Calculated properties

At the r2SCAN meta-GGA level, an H atom (of a hydroxyl; nearest O at 0.982 and 1.85 Å; its O has Ga at 1.95 Å (which has 5 O), In at 2.14 Å (6 O)) at interstitial H (charge +1; as a hydroxyl; nearest metals Ga at 2.3 Å, Ga at 2.7 Å, In at 2.8 Å, Zn at 2.9 Å and In at 3.0 Å) in amorphous phase of InGaZnO₄ (3 K/ps quench) (remark: such values missed their lab check, which had only other elements; a learned potential made the glass; includes a lasting rearrangement of the glass) shows a quadrupole coupling C_Q of ²H of 0.244 MHz and a field-gradient asymmetry η of 0.04.